Calculated properties

| Compound | Space group | Theory | Partial DOS of Ni 3d states at EF per eV and Ni atom | Partial DOS of Ir 5d states at EF per eV and Ir atom | Partial DOS of Zn 3d states at EF per eV and Zn atom |
|---|---|---|---|---|---|
| intermetallic Ni2IrZn | Cm | r2SCAN meta-GGA | 0.78 | 1.14 | 0.013 |